Computed values

r2SCAN+rVV10 run on GaAl2Sb3 (space group Cc) finished: static permittivity ε_s in the screened Coulomb potential of a point charge = 12.7
r2SCAN run on ZnGa2GeAsP3 (space group Cm, #8) finished: static permittivity ε_s in the screened Coulomb potential of a point charge = 12.3
r2SCAN run on KCuHfS3 (space group Cmcm) finished: static permittivity ε_s in the screened Coulomb potential of a point charge = 23.0
r2SCAN+rVV10 run on Ge3Se2S (space group P3m1) finished: static permittivity ε_s in the screened Coulomb potential of a point charge = 54.3
r2SCAN+rVV10 run on ordered Ba0.5Sr1.5InO3Cl (space group P-421m, #113) finished: static permittivity ε_s in the screened Coulomb potential of a point charge = 15.0
r2SCAN run on ordered Rb0.5Na0.5DyO2 (space group P63/mmc, #194) finished: static permittivity ε_s in the screened Coulomb potential of a point charge = 13.7